Sn3Si2GeSe12 (P2), at 2.5 GPa by GGA-PBEsol → electron band mass 0.65 mₑ
6H-SiC (P63mc), +4.5% biaxial strain in the (0001) plane, other dimensions held by GLLB-SC → electron band mass 0.42 mₑ; vs measured: unstrained SiC (6H, P63mc): electron mass 0.61 m_e
ordered Cd0.5Zn0.5Cl2, two-dimensional structure by GGA-PBE → electron band mass 0.45 mₑ
rhombohedral AgNO3 (#167) by r²SCAN (remark: doubtful) → electron band mass 3.63 mₑ
hexagonal GeSi4C7 (#174), shear strain of +1.5% between the [11-20] and [1-100] directions by GFN1-xTB (tight binding) → electron band mass 0.34 mₑ
tetragonal ordered Hf0.5Ti0.5O2 (#109), biaxially strained by +2.25% in the (001) plane by GGA-PBE → electron band mass 1.43 mₑ
rhombohedral ordered In0.2Ga0.8N (#160), biaxially strained by +3% in the (0001) plane by LDA → electron band mass 0.10 mₑ
orthorhombic barium lead titanium oxide (BaPbTi2O6) (#25), lattice parameters set to BaPbZr2O6 values by MS2 (remark: doubtful) → electron band mass 0.95 mₑ
trigonal magnesium zinc telluride (MgZn2Te3) (#156) by rSCAN → electron band mass 0.13 mₑ
trigonal yttrium gallium aluminum nitride (YGa2Al3N6) (#156) by GGA-PBEsol → electron band mass 0.23 mₑ
alpha-GeSe by rSCAN → electron band mass 0.25 mₑ
TiSiO4 (F-43m) by GGA-PBEsol → electron band mass 3.57 mₑ